- wurtzite-type AlN with gadolinium substituted on 41.7% of the cation sites, 0 GPa, Al28Gd20N48 quasirandom supercell, single configuration: DFT (LDA) (remark: the same calculation in r2SCAN+rVV10 missed its lab check) high-frequency relative permittivity ε_∞ perpendicular to c 6.20, out-of-plane optical dielectric constant (parallel to c) 6.23